Calculated properties

We ran PET-OMat-S (machine-learned potential) on hexagonal LaMn₃Ge₂ in No. 194 (remark: without LO-TO splitting) and found that its top optical phonon is 256 cm⁻¹.
We ran DD-PBE0 on antimony replacing phosphorus (8-fold site) in orthorhombic Sr₂HgP₂ in No. 36 (1 out of 12) and found that its theoretical widest gap near the Fermi level is 0.863 eV and its theoretical gap between filled and empty levels is 0.863 eV.